| formula | symmetry | system | functional | remark | calculated band gap [eV] |
|---|---|---|---|---|---|
| In3NAsSb | Cm | (010) surface, 4.1 Å film | LDA | - | 1.50 |
| intermetallic LaAg4Al2 | - | (100) film, ~10 Å thick, indexed on the ordered crystal's axes | HSE06 | - | 0.00 |
| Cs2IrFCl5 | I4mm | (100) surface, 3.6 Å film | r²SCAN | - | 0.43 |
| cubic CrFeSi (chromium iron silicide) | F-43m, cubic | (110) surface plane, 5.6 Å slab | r²SCAN | doubtful | 0.00 |